Computed values

ordered LaGa1.5Al2.5 in P-4m2; r²SCAN; volume-normalized absorption cross section of a small nanosphere in water (400–700 nm): 11 μm²/μm³; volume-normalized absorption cross section of a small nanosphere in water (700–1350 nm): 4.0 μm²/μm³
BaSr3Au3 in Cmcm; r²SCAN; volume-normalized absorption cross section of a small nanosphere in water (400–700 nm): 63 μm²/μm³; volume-normalized absorption cross section of a small nanosphere in water (700–1350 nm): 7.0 μm²/μm³
YNi4P3 in P4/mmm; r²SCAN; volume-normalized absorption cross section of a small nanosphere in water (400–700 nm): 17 μm²/μm³; volume-normalized absorption cross section of a small nanosphere in water (700–1350 nm): 8.8 μm²/μm³
Pd6ZnIn in P4/mmm; r²SCAN; volume-normalized absorption cross section of a small nanosphere in water (400–700 nm): 18 μm²/μm³; volume-normalized absorption cross section of a small nanosphere in water (700–1350 nm): 5.3 μm²/μm³
SrAu2GaSn in P4/nmm; r²SCAN; volume-normalized absorption cross section of a small nanosphere in water (400–700 nm): 22 μm²/μm³; volume-normalized absorption cross section of a small nanosphere in water (700–1350 nm): 4.3 μm²/μm³
ZrNiAu in I4mm; r²SCAN; volume-normalized absorption cross section of a small nanosphere in water (400–700 nm): 8.1 μm²/μm³; volume-normalized absorption cross section of a small nanosphere in water (700–1350 nm): 5.2 μm²/μm³
Zr4MnIr3 in I4/mmm; r²SCAN; volume-normalized absorption cross section of a small nanosphere in water (400–700 nm): 17 μm²/μm³; volume-normalized absorption cross section of a small nanosphere in water (700–1350 nm): 4.8 μm²/μm³
Ce2PaO6 in Immm; r²SCAN; volume-normalized absorption cross section of a small nanosphere in water (400–700 nm): 0.27 μm²/μm³; volume-normalized absorption cross section of a small nanosphere in water (700–1350 nm): 0.89 μm²/μm³